Calculated properties

crystal; system; theory; remark; Zn 2p core-level binding energy shift relative to the Zn average in the defect-free film [eV]
InGaZnO4 (amorphous, quench rate = 3 K/ps); "Zn atom (neighbours O at 1.93, 1.99, 2.02 and 2.03 Å; nearest metal Zn at 3.03 Å; 2.16 Å from the defect) at an O vacancy (charge +2; the missing O was bonded to 2 Ga and 2 Zn; nearest metals Ga at 2.1 Å, Zn at 2.2 Å, Zn at 2.3 Å, Ga at 2.3 Å and In at 3.4 Å)"; HSE06 ΔSCF on r²SCAN geometries; "not checked against measurements; a learned potential made the glass; without the cell's charged background, about 0.2 eV higher per unit of positive charge"; 0.30